Within HSE06, a nearest-neighbor C_N–O_N pair in h-BN (at the measured lattice, charge +1, spin 1/2, about Cs symmetry, nucleus: N with 3 B at 1.40 to 1.48 Å, 2.53 Å from the atom with the most spin) is found to have a p-projected spin magnetization within the atom's PAW sphere of 0.033 electrons. Within r2SCAN+rVV10, one Kr atom in amorphous ZrSiO4 (at one cell's bottleneck, in a ring of 1 Zr, 6 Si and 7 O atoms, centred 1.67 Å from the nearest atom of the undisturbed glass, closest contact Kr to O 2.67 Å) (remark: a learned potential made the glass) is found to have a site-to-site jump distance across the barrier of 5.6 Å, a net displacement of the most displaced host atom in the barrier-crossing event of 1.1 Å, a diffusion barrier of that individual hop from its less stable site, with coarser settings of 0.80 eV and a saddle-point energy of that single hop relative to its lower-energy endpoint (lower-precision settings) of 3.07 eV. An Al atom (in C2H8AlN2; bonded to N and C, and to 2 N of the surface) of the adsorbed product of the step N-AlEt2* + N2H4 → N-AlEt(NHNH2)* + C2H6 (earlier: AlEt3 monomer binds at N-H and loses Et as C2H6) on AlN(10-10), with one NH2 on each top Al and one H on each top N (coverage 1.08 per nm²) was studied in r2SCAN+rVV10 (remark: the product may have lower forms), where its bond length d(Al-N) equals 1.85 Å, its bond length d(Al-C) equals 2.00 Å, its shortest Al–N_surf bond distance equals 1.93 Å, its longest Al–N bond length to the surface equals 1.94 Å and its z − z(top heavy atom of the adsorbate-free surface) equals 0.2 Å. An O atom (bonded to 1 H at 0.98 Å, 1 Ti at 2.18 Å and 2 Zr at 2.32 to 2.50 Å; bonded to the added H; 2.0 Å into the amorphous ZrO2 from the electrode's outer plane) at interstitial H (2.0 Å into the amorphous ZrO2 from the electrode's outer plane) in a stack of amorphous ZrO₂ capacitor with TiN(001) electrodes and 5.2 excess O atoms per nm² was studied in PBEsol ΔSCF on r2SCAN geometries (remark: atoms' shifts narrowly missed their lab check; one small model of the interface; the shift's zero is unsure by a few tenths of an eV), where its O 1s core-level shift (CLS) referenced to the average binding energy 3 to 5.5 Å from the metal in amorphous ZrO₂ with the defect absent equals 1.56 eV, its O 1s binding energy shift due to initial-state effects, taking as reference the mean line 3 to 5.5 Å from the metal in the defect-free amorphous ZrO₂ layer equals 1.08 eV and its total minus initial-state O 1s binding-energy shift, both referenced to the average 3–5.5 Å from the metal in amorphous ZrO₂ without the defect equals 0.48 eV.